Simulation summary

## wurtzite AlN in P63mc, B on Al's site next to a vacancy of N, charge +2, spin 1/2, about Cs symmetry, nucleus: Al with 4 N at 1.88 to 1.91 Å, 3.0 Å from the atom with the most spin, mean of 2 alike
r2SCAN on HSE06 geometries results
remark: the sign means little, as η is near 1
²⁷Al nuclear quadrupole coupling constant (NQCC): -2.21 MHz